{"compound": "hexagonal ZrAgCd", "space_group": "P63/mmc", "system": "(11-20) face", "method": "r²SCAN", "DFT-r2SCAN adsorption energy of atomic fluorine [eV]": -2.347}
{"compound": "orthorhombic La2Zn2O5", "space_group": "Pnma", "method": "HSE06", "theoretical energy band gap [eV]": 3.40}